{"formula": "VSbP", "sg": "C2/m", "xc": "r2SCAN+rVV10", "crystal density [g cm⁻³]": 6.38, "energy relative to competing phases [meV atom⁻¹]": 434, "crystal binding energy relative to isolated atoms [eV per atom]": 3.95, "density of states at the Fermi level [per eV per atom]": 0.24}
{"formula": "Be₄Mg₃CO₂N₂", "sg": "R3̄m", "xc": "r²SCAN", "E_form [eV per atom]": -1.56}
{"formula": "Fe₃K", "sg": "R3̄m", "xc": "r²SCAN", "crystal density [g cm⁻³]": 3.50, "energy relative to competing phases [meV atom⁻¹]": 796, "crystal binding energy relative to isolated atoms [eV per atom]": 2.92, "density of states at the Fermi level [per eV per atom]": 0.68}
{"formula": "Bi₂Sb₂Se₃", "sg": "R3̄m", "xc": "optB86b-vdW", "magnetic moment per atom [μB/atom]": 0.00}
{"formula": "Ru₂CaSi", "sg": "Pnma", "xc": "r²SCAN", "magnetic moment per atom [μB/atom]": 0.00}
{"formula": "PtGeO₃", "sg": "P2₁/c", "xc": "r²SCAN", "mean atomic volume [Å3/atom]": 10.5}
{"formula": "MoNiN₂", "sg": "P6₃/mmc", "xc": "r²SCAN", "incompressibility [GPa]": 285}
{"formula": "Li2AgVO4", "sg": "Pmn21", "xc": "HSEsol", "calculated minimum direct energy gap [eV]": 4.23, "crystal density [g cm⁻³]": 4.23, "energy relative to competing phases [meV atom⁻¹]": 12}